At the r²SCAN level, orthorhombic LaSc3Pt2 (Pmc2_1) shows an average Bader volume per La atom of 23.5 Å³, an average Bader volume per Sc atom of 12.5 Å³ and an average Bader volume per Pt atom of 36.7 Å³.
At the r2SCAN+U level, Rb2LiPuBr5 (Cmc21) shows a magnetic moment on the plutonium atom of 5.56 μB.
At the r2SCAN shifted to the HSE06 gap level, PtSnS (Pca21) shows a na(589 nm) of 4.73, a n (E ∥ b, λ = 589 nm) of 4.81 and an index of refraction along c at a wavelength of 589 nm of 4.75.
According to r²SCAN, Ni2TeSe (Amm2) has a volume-normalised absorption cross-section of a small spherical particle in water over 400–700 nm of 24 μm²/μm³ and a volume-normalised absorption cross-section of a small spherical particle in water over 700–1350 nm of 5.3 μm²/μm³.
At the r2SCAN+rVV10 level, C13H10F3N3O2 (P-1) shows a volume of 9.6 A^3/atom.
At the r²SCAN level, Hf2Zr4Al3N3 (C2/c) shows an average Bader volume per Hf atom of 14.6 Å³, an average Bader volume per Zr atom of 14.6 Å³, an average Bader volume per Al atom of 23.2 Å³ and an average Bader volume per N atom of 12.1 Å³.
At the r2SCAN shifted to the HSE06 gap level, Fr2KCrH6 (Fm-3m) shows a direct absorption onset at α = 10 μm⁻¹ of 5.38 eV, an α_direct at λ = 589 nm of 0.00 per μm and a theoretical maximum power conversion efficiency of a 0.5 μm thick solar cell from direct absorption of 0.0 %.
At the HSE level, Ra2PbHfO6 (Fm-3m) shows a calculated bandgap of 3.47 eV.
At the r²SCAN level, NbRhPd2 (P4/mmm) shows an average Bader volume per Nb atom of 12.6 Å³, an average Bader volume per Rh atom of 16.1 Å³ and an average Bader volume per Pd atom of 15.6 Å³.
According to r2SCAN+rVV10 shifted to the HSE06 gap, Rb2PmHoS4 (P2/m) (remark: 4f levels left out) has a direct absorption onset at α = 1 μm⁻¹ of 3.65 eV, a calculated blueshift of the absorption onset from the bandgap of 0.51 eV, a direct absorption onset at α = 10 μm⁻¹ of 3.80 eV, an α_direct at λ = 589 nm of 0.00 per μm and a theoretical maximum power conversion efficiency of a 0.5 μm thick solar cell from direct absorption of 0.8 %.
According to r2SCAN+rVV10, Ba2CuAu3Bi4 (P-4m2) has a N_5d(EF) of Ba in states/(eV·Ba atom) of 0.25, a N_3d(EF) of Cu in states/(eV·Cu atom) of 0.13, a N_5d(EF) of Au in states/(eV·Au atom) of 0.12, a N_6s(EF) of Bi in states/(eV·Bi atom) of 0.022 and a N_6p(EF) of Bi in states/(eV·Bi atom) of 0.50.
According to r2SCAN+rVV10, orthorhombic La5Ag2N2 (Ima2) has a N 2p electron count per atom (filled states) of 3.9 and a centre of gravity of the occupied N 2p states with respect to the Fermi energy of -2.89 eV.
According to r2SCAN shifted to the HSE06 gap, orthorhombic BaGe6N8 (Imm2) has a direct absorption onset at α = 1 μm⁻¹ of 4.61 eV, a calculated blueshift of the absorption onset from the bandgap of 0.42 eV, a direct absorption onset at α = 10 μm⁻¹ of 4.72 eV, an α_direct at λ = 589 nm of 0.00 per μm and a theoretical maximum power conversion efficiency of a 0.5 μm thick solar cell from direct absorption of 0.0 %.
At the r²SCAN level, tetragonal Ca5Sn3H (I4/mcm) shows a K0 of 40 GPa.
According to r²SCAN, orthorhombic KAgCO3 (potassium silver carbonate) (Ibca) has a Vzz at the K nucleus of 0.95 ×10²¹ V/m², an asymmetry parameter η of the K EFG tensor of 0.42, a magnitude of CQ(K) of 1.39 MHz, a highest K NQR frequency of 0.713 MHz, a Vzz at the Ag nucleus of -18.0 ×10²¹ V/m² and an asymmetry parameter η of the Ag EFG tensor of 0.00.
At the r2SCAN+rVV10 level, trigonal Mg2Al2Te2S3 (P-3m1) shows a mn* parallel to the (001) plane of 0.29 m0 and an effective mass of electrons along the crystallographic c axis of 1.2 m0.
At the r²SCAN level, tetragonal PrCo2B2C (I4/mmm) shows a ρλ product along the least favorable axis of 46.3 ×10⁻¹⁶ Ω m².
At the r²SCAN level, tetragonal CoRu4Ir4 (I4/mmm) shows a Vzz at the Co nucleus of -0.89 ×10²¹ V/m², an asymmetry parameter η of the Co EFG tensor of 0.00, a magnitude of CQ(Co) of 9.03 MHz, a highest Co NQR frequency of 1.93 MHz, a Vzz at the Ru nucleus of 2.16 ×10²¹ V/m² and an asymmetry parameter η of the Ru EFG tensor of 0.19.
At the r2SCAN+U level, rhombohedral Mg2CoNpO6 (R3) shows a volume of 11.4 A^3/atom.
At the r2SCAN+rVV10 level, Ba3AsP (P21/c) shows a volume of 37.1 A^3/atom.
According to r²SCAN, cubic Cu7Ag (Fm-3m) has a D(EF) of 0.28 per eV per atom.
At the r²SCAN level, rhombohedral Y3Rh8Cu (R3m) shows an average Y Bader charge of 1.72 e, an average Rh Bader charge of -0.66 e and an average Cu Bader charge of 0.09 e.
At the r2SCAN+rVV10 level, orthorhombic Cs2PtTe2 (Immm) shows a Te 5p electron count per atom (filled states) of 4.7 and an occupied Te 5p band center relative to the valence band maximum of -2.31 eV.
According to r²SCAN, orthorhombic AgSnGeS4 (Imma) has a reflectance at 450 nm of 28 %, a reflectance at 550 nm of 28 %, a reflectance at 633 nm of 27 % and a reflectance at 650 nm of 27 %.